Calculations on Ge incorporated on the In sublattice neighboring C incorporated on the O sublattice in cubic In2O3 (charge +3, on the In site with 6 O at 2.13 to 2.23 Å, atom: Ge with 2 O at 1.89 to 1.91 Å and 1 C at 1.96 Å, part of the defect) with r2SCAN ΔSCF (remark: such values missed their lab check) yield a core-level Ge 2p binding-energy shift (relative to Ge on In's site at charge +1) of -0.30 eV, an initial-state part of the Ge 2p shift (relative to Ge on In's site at charge +1) of 0.13 eV and a final-state (screening) part of the Ge 2p shift (relative to Ge on In's site at charge +1) of -0.43 eV. With r2SCAN + one-dimensional multiphonon theory with HSE06 coupling, we obtain for an interstitial H atom neighboring a Ge substitutional in diamond cubic Si (M_tot = 0 μ_B at q = +1, M_tot = 1 μ_B at q = 0) (remark: one charge is never the lowest (negative U); from an extrapolated curve; other routes probably dominate; such values missed their lab check badly, and real capture can be far faster) a direct multiphonon capture cross-section at 300 K (electron capture at charge +1) of 1e-14 cm². Calculations on a surface Zn atom (bonded to 3 O, and to O of the adsorbate; 1.5 Å below the adsorbate-free surface's top heavy atom) beside intact adsorbed AlMe2(OiPr) on bare amorphous InGaZnO4 (coverage 0.86 per nm²) with r2SCAN+rVV10 (remark: one small patch, and a learned potential made the glass) yield a shortest bond length Zn-O of 1.91 Å, a longest bond length Zn-O of 2.09 Å and a bond length Zn-O (to the adsorbate) of 1.96 Å. Calculations on the gas-phase dissociation AlH(NCO) → AlH + NCO with ωB97M-V//ωB97X-D3(BJ) (remark: not checked against measurements) yield a bond dissociation energy at 0 K of 3.64 eV.